First-principles data

| formula | system | theory | remark | result |
|---|---|---|---|---|
| hydrogen-assisted abstraction MoO2Cl2* + H* → MoO2Cl* + HCl* on Mo(321) precovered with 10.8 H per nm² | surface cell area 1.11 nm² | optB88-vdW//rev-vdW-DF2 | the same calculation in rev-vdW-DF2 missed its lab check on clean surfaces' barriers; a pose with a barely broken bond is lower; an adsorbed state may be short-lived; it may split as it lands; the layer rearranges into a higher form than its reference, and a lower one may exist; only an estimate, as no saddle converged | activation barrier from the separately adsorbed reactants 1.93 eV |
| reaction NH3* + F* → NH2* + HF* on Ru(0001) precovered with 5.9 N per nm² | surface cell area 1.02 nm² | rev-vdW-DF2 | this method missed its lab check on clean surfaces' barriers | activation barrier from the separately adsorbed reactants 1.27 eV; reverse activation barrier from the separately adsorbed products 0.54 eV; energy of the transition state less that on the clean surface, both relative to the gas 0.35 eV |
| conversion of adsorbed CHCHCHCCHCHC and adsorbed oxygen into adsorbed CCHCHCCHCHC and adsorbed OH on Rh(211) | - | r2SCAN+rVV10//rev-vdW-DF2 | the same calculation in rev-vdW-DF2 missed its lab check; the slab's lower magnetic state isn't used | activation barrier from the separately adsorbed reactants 1.47 eV |
| conversion of adsorbed WOCl4 and adsorbed boron into adsorbed WOCl3 and adsorbed BCl on W(110) | - | optB88-vdW//rev-vdW-DF2 | the same calculation in rev-vdW-DF2 missed its lab check; the barrier may be far too high, as the path may not begin at the reactant's lowest pose | activation barrier from the separately adsorbed reactants 0.64 eV |
| conversion of adsorbed IrCl3 and adsorbed boron into adsorbed IrCl2 and adsorbed BCl on Ir(111) | - | r2SCAN+rVV10//rev-vdW-DF2 | the same calculation in rev-vdW-DF2 missed its lab check | activation barrier from the separately adsorbed reactants 0.75 eV |